| compound | system | method | remark | transition level below conduction band (+1/-1) [eV] | transition level above valence band (+1/-1) [eV] |
|---|---|---|---|---|---|
| substitutional N at the O site in low-density amorphous InGaZnO4 (ρ = 4.75 g/cm³) | at an O site originally bonded to Ga at 1.86 Å, Ga at 1.89 Å, In at 2.23 Å | DD-PBE0 | a learned potential made the glass; not checked against measurements, and a related check on crystals missed; one site in one model; includes a lasting rearrangement of the glass | 1.62 | 2.63 |